First-principles data

Crystal, Space group, Case, Method, Remark, Result, observed
Sc2Ru4BCSi2, Amm2, on the lattice of Sc2Co4BCSi2, DFT (PBEsol), -, DOS within ~0.2 eV of EF 0.532 states/eV per atom, -
InScO3, R32, -, mBJ, -, directionally averaged hole effective mass (harmonic mean) 1.711 m₀, -
monoclinic In3AsS2Se4, No. 8, -, r2SCAN+D3(BJ), -, theoretical density 5.508 g cm⁻³; ⟨dNN⟩ 2.585 Å; cell parameter a 18.79 Å; lattice parameter b 3.867 Å; length of lattice vector c 6.675 Å; angle β between the conventional lattice vectors a and c 96.28 degrees, -
L12 CrPt3, No. 221, "+1.5% biaxial strain in the (001) plane, other dimensions held", r2SCAN+SOC, -, DOS within ~0.2 eV of EF 1.260 states/eV per atom; highest spin magnetic moment among all atomic sites 3.287 Bohr magnetons; maximum absolute m_orb over all atomic sites 0.155 Bohr magnetons, "unstrained CrPt3 (Pm-3m): ordered moment = 2.22 μB (for Cr, 300 K, ordered alloy)"
In4GaAs4Sb, I-4m2, -, DFT (r2SCAN), -, cell volume per atom 28.6 Å^3/atom, -
TiZrTa2N4, Pmm2, -, DFT (r2SCAN), -, electrical resistivity at 300 K 30.9 μΩ cm, -
monoclinic Mg2NiN2, No. 12, +1.5% biaxial strain in the (001) plane, vdW-DF-cx, doubtful: it relaxed to a cell whose proportions differ from the given one's by over 8%, cell volume per atom 12.2 Å^3/atom, -
rhombohedral BAlPSb, No. 160, -, PET-MAD-S 1.6 (machine-learned potential), -, G_VRH 56.18 GPa; modulus of elasticity (Hill average) 138.1 GPa; stiffness matrix element C11 170.4 GPa; stiffness matrix element C12 45.47 GPa; stiffness matrix element C13 34.43 GPa; stiffness matrix element C33 195.2 GPa, -